First-principles data

crystal	system	method	remark	electric quadrupole interaction constant C_Q(⁶⁷Zn) [MHz]
amorphous InGaZnO<sub>4</sub> with a low mass density of 4.75 g cm⁻³	Zn atom (bonded to 4 O at 1.93 to 1.99 Å), defect-free quenched configuration #4	r2SCAN with semicore states	such values missed their lab check; a learned potential made the glass	-12.5